Computed values

LaYMn2Ru2P4 (C222) was studied in DFT (PBEsol), where its volume per atom equals 15 Å^3/atom.